When hexagonal Sc3In (P63/mmc) is calculated with PBE+D3, the net magnetization is 0.36 Bohr magnetons per atom. Experiment gives it a saturation moment per atom of 0.038 μB (approximate).
We ran revPBE+D3 on Ba2TiGe2O8 (Cmm2) and found that its E_form is -2.43 eV atom⁻¹.
We ran rev-vdW-DF2 on orthorhombic CsPbBr3 (Pnma) (remark: it relaxed far from the starting structure) and found that its theoretical bandgap energy is 2.06 eV.
We ran DFT (PBEsol) on C15 CaAl2 and found that its elastic constant C33 is 118 GPa, its elastic constant C44 is 43.2 GPa and its elastic constant C66 is 43.2 GPa.